First-principles data

Crystal & Case & Functional & Remark & Result \\
\hline
H-passivated Si(110) (initially one H per top-layer Si) with HF added at a coverage of 2.4 nm⁻² & recoil ejection of H from the surface, PKA: H with 1 H–Si bond to the surface, depth from topmost atom: 0.70 Å, direction: outward normal, cell: 1.25 nm², temperature: 0 K & r²SCAN & this method missed its lab check on differences between elements' cohesive energies & frozen-atom removal energy (to take neutral H far away with every atom frozen) 3.64 eV \\
initially clean Mo(110) with 1.2 Br atoms added per nm² & recoil ejection of Br from the surface, PKA: outermost Br with 3 Br–Mo bonds to the surface, direction: outward normal, cell: 0.84 nm², temperature: 0 K & RPBE on r²SCAN geometries & the same calculation in r2SCAN missed its lab check on differences between elements' cohesive energies & frozen-atom removal energy (to take neutral Br far away with every atom frozen) 3.53 eV \\
β-Si$_{3}$N$_{4}$(0001) with NH$_{2}$ and NH coverages of 6.0 and 6.0 nm⁻² & recoil ejection of N from the surface, N atom 2.10 Å below the topmost atom, with 3 N-Si bonds to the surface, recoil along the outward surface normal, 1.50 nm² cell, 0 K & r²SCAN & not checked against measurements & frozen-atom removal energy (to take neutral N far away with every atom frozen) 11.58 eV \\
initially bare TiN(100), then modified (N replaced by 3 Cl: 2.8 per nm²) & recoil ejection of TiCl2 from the surface, kick along the outward normal to the group TiCl2 as a whole with ligands that it shared with its neighbours, which has 3 Ti-N and 5 Cl-Ti bonds to the surface and whose Ti lies 2.69 Å below the highest atom, 0.71 nm² cell at 0 K & r²SCAN & not checked against measurements & frozen-atom removal energy (to take neutral TiCl2 far away with every atom frozen) 9.08 eV \\
initially bare amorphous HfO2, then modified (added HF: 10.0 per nm²) & recoil ejection of HF from the surface, kick along the outward normal to the group HF as a whole, which has 1 F-Hf bond to the surface and whose F lies 1.84 Å below the highest atom, 1.19 nm² cell at 0 K & RPBE on r²SCAN geometries & not checked against measurements; a learned potential made the glass & frozen-atom removal energy (to take neutral HF far away with every atom frozen) 1.01 eV \\
initially bare Ge(100), with buckled dimers (p(2×2)), then modified (added F: 9.4 per nm²) & recoil ejection of GeF from the surface, kick along the outward normal to the group GeF as a whole, which has 2 Ge-Ge and 2 Ge-F bonds to the surface and whose Ge lies 1.73 Å below the highest atom, 1.28 nm² cell at 0 K & r²SCAN & this method missed its lab check on differences between elements' cohesive energies & frozen-atom removal energy (to take neutral GeF far away with every atom frozen) 5.21 eV \\
monolayer of MoS2, then modified (added Cl: 2.9 per nm²) & recoil ejection of Cl from the surface, kick along the outward normal to the Cl atom, which has 2 Cl-Mo bonds to the surface and lies 4.29 Å below the highest atom, 1.40 nm² cell at 0 K & HSE06 on r²SCAN geometries & not checked against measurements & frozen-atom removal energy (to take neutral Cl far away with every atom frozen) 3.32 eV \\
initially clean Cu(111) with 9.1 O atoms added per nm² & recoil ejection of O from the surface, O atom 1.45 Å below the topmost atom, with 4 O-Cu bonds to the surface, recoil along the outward surface normal, 0.66 nm² cell, 0 K & r²SCAN+rVV10 on r²SCAN geometries & the same calculation in r2SCAN missed its lab check on differences between elements' cohesive energies & frozen-atom removal energy (to take neutral O far away with every atom frozen) 6.08 eV \\
initially bare cubic TaN(100), then modified (added F: 7.8 per nm²) & recoil ejection of F from the surface, primary knock-on atom F in the topmost position, 1 F–Ta bond to the slab, directed along the normal toward vacuum, 0.77 nm² cell, 0 K & RPBE on r²SCAN geometries & not checked against measurements & frozen-atom removal energy (to take neutral F far away with every atom frozen) 5.53 eV \\
initially clean Al(110) with 8.9 Br atoms added per nm² & recoil ejection of Br from the surface, primary knock-on atom Br in the topmost position, 1 Br–Al bond to the slab, directed along the normal toward vacuum, 0.90 nm² cell, 0 K & r²SCAN+rVV10 on r²SCAN geometries & the same calculation in r2SCAN missed its lab check on differences between elements' cohesive energies & frozen-atom removal energy (to take neutral Br far away with every atom frozen) 4.46 eV \\
rearranged form of amorphous InGaZnO4 with OH, then modified (added HCl: 1.7 per nm²) & recoil ejection of Cl from the surface, kick along the outward normal to the Cl atom, which has 1 Cl-Ga bond to the surface and is outermost, 1.16 nm² cell at 0 K & r²SCAN & not checked against measurements; a learned potential made the glass & frozen-atom removal energy (to take neutral Cl far away with every atom frozen) 4.59 eV \\
reconstructed amorphous Al$_{2}$O$_{3}$ with OH & recoil ejection of Al from the surface, Al atom 3.04 Å below the topmost atom, with 4 Al-O bonds to the surface, recoil along the outward surface normal, 1.11 nm² cell, 0 K & PBEsol on r²SCAN geometries & not checked against measurements; a learned potential made the glass & frozen-atom removal energy (to take neutral Al far away with every atom frozen) 16.78 eV \\